DFT results

Compound, Symmetry, Method, Remark, Net magnetic moment [μB/atom]
TaNbW, No. 42, DFT-PBEsol, -, 0.00
NdMoBO6, No. 14, DFT-r2SCAN, 4f moments left out, 0.00
Cu2GeTe2Se, No. 44, r2SCAN+rVV10, -, 0.00
antiperovskite Y3AlC, -, r2SCAN+rVV10, -, 0.00
GaGe2Sb, I-42d, r2SCAN+rVV10, -, 0.00
LiLa2S3, No. 62, DFT-r2SCAN, the magnetic order is undecided, 0.09
Cu4TiS4, No. 121, r2SCANh, -, 0.00
AlVO4, No. 2, DFT-r2SCAN, -, 0.00